Calculated properties

According to r2SCAN meta-GGA, AgAuSb (No. 216) has a V/N of 22.7 Å3/atom.
According to r2SCAN meta-GGA, Nb4AlSiC2 (No. 187) has a single-crystal elastic constant C11 of 303 GPa, a single-crystal elastic constant C12 of 117 GPa, a single-crystal elastic constant C13 of 157 GPa, a single-crystal elastic constant C33 of 306 GPa and a single-crystal elastic constant C44 of 167 GPa.
According to r2SCAN+rVV10, C18H11BF5NO (No. 2) has a zz component of the B electric-field-gradient tensor in its principal axis system of -0.119 ×10²¹ V/m², a B quadrupolar asymmetry parameter ηQ of 0.75, a magnitude of CQ(B) of 0.117 MHz, a maximum boron nuclear quadrupole resonance (NQR) frequency of 0.064 MHz, a zz component of the O electric-field-gradient tensor in its principal axis system of 13.8 ×10²¹ V/m² and an O quadrupolar asymmetry parameter ηQ of 0.08.
According to r2SCAN meta-GGA, Y2Ir3Ge (P63/mmc) has an absorptive part of the interband relative permittivity at 0.5 eV of 68, an absorptive part of the interband relative permittivity at 0.75 eV of 41, an absorptive part of the interband relative permittivity at 1 eV of 37, an absorptive part of the interband relative permittivity at 1.25 eV of 36, an absorptive part of the interband relative permittivity at 1.5 eV of 23 and an absorptive part of the interband relative permittivity at 2 eV of 17.
According to r2SCAN meta-GGA, Sc2CrGaC (No. 123) has a spectral reflectance R(λ) at 450 nm of 49 %, a spectral reflectance R(λ) at 550 nm of 46 %, a spectral reflectance R(λ) at 633 nm of 44 % and a spectral reflectance R(λ) at 650 nm of 43 %.
At the r2SCAN meta-GGA level, Li3Mn2ZrSe6 (No. 12) shows a magnetic polarization J of 0.44 T and a spin polarization of the density of states at the Fermi level of 100 %.
According to r2SCAN meta-GGA, MnNi3Ga (No. 15) has a ⟨q_Bader⟩(Mn) of 0.64 e, a ⟨q_Bader⟩(Ni) of -0.30 e and a ⟨q_Bader⟩(Ga) of 0.25 e.
At the r2SCAN meta-GGA level, Ra2MgWO6 (No. 225) shows a r2SCAN Eg w/o SOC of 3.36 eV.
At the r2SCAN meta-GGA level, CaAg2Au2 (No. 139) shows a density of states at the Fermi level of 0.35 per eV per atom.
At the r2SCAN meta-GGA level, LiPbP3O9 (No. 2) shows a conduction-band density-of-states effective mass of 2.0 m_0, an effective conduction band density of states (300 K) of 7.2e+19 cm^-3, an energy offset of the second conduction band from the first of 0.16 eV, an effective mass of a hole (m*h) of 2.8 m_0, a density-of-states mass md* for holes of 4.4 m_0 and a hole effective density of states (Nv) at 300 K of 2.3e+20 cm^-3.
At the r2SCAN meta-GGA level, YFe (No. 63) shows a V/N of 22.1 Å3/atom.
According to r2SCAN meta-GGA, Zr5Mn4In (No. 123) has a zz component of the In electric-field-gradient tensor in its principal axis system of -12.1 ×10²¹ V/m², an In quadrupolar asymmetry parameter ηQ of 0.00, a magnitude of CQ(In) of 226 MHz and a maximum indium nuclear quadrupole resonance (NQR) frequency of 37.6 MHz.